Computed values

LAK on r2SCAN geometries predicts that an O atom (neighbours Ga at 1.88 Å (which has 4 O), Zn at 1.97 Å (4 O), In at 2.05 Å (5 O); 2.72 Å from the defect) at an O vacancy (charge 0; the missing O was bonded to 1 In and 2 Ga; nearest metals Ga at 1.5 Å, In at 1.9 Å, Ga at 2.2 Å, Ga at 3.4 Å and Ga at 3.5 Å) in amorphous In-Ga-Zn oxide (In:Ga:Zn = 3:2:1) (remark: such values missed their lab check; a learned potential made the glass) has a quadrupole coupling C_Q of ¹⁷O of -4.17 MHz and a field-gradient asymmetry η of 0.77.

B3LYP-D4/C-PCM predicts that the wet-etch intermediate for aqueous cleavage of the In-As bond in In(OH)2(H2O)-AsH2, a cluster model of InAs, by water (2 further explicit waters, in pure water, hydrolysis; at this point: with the bond whole and no new group other than water on the metal) has a In-As distance (bond to the leaving group) of 2.817 Å.

PBEsol on HSE06 geometries predicts that a defect pair of yttrium on the aluminum site and a nitrogen monovacancy in w-AlN (charge 0, spin 1/2, about Cs symmetry, nucleus: Al with 4 N at 1.88 to 1.93 Å, 4.78 Å from the atom with the most spin) (remark: the isotropic part lacks core polarization) has an isotropic ²⁷Al hyperfine coupling a of 9.55 MHz and an axial ²⁷Al hyperfine coupling b (A∥ = a + 2b) of 0.99 MHz.

r2SCAN+rVV10 gives 1.9 HCl/nm² adsorbed on hydroxylated monoclinic ZrO2(001) with an initial bridging-OH coverage of 7.5 nm⁻² (1.07 nm² cell) (remark: from a provisional projection) a mean H-O ICOHP (added H bonded to 1 O) of -9.16 eV and a mean H-O bond order ICOBI (added H bonded to 1 O) of 0.76.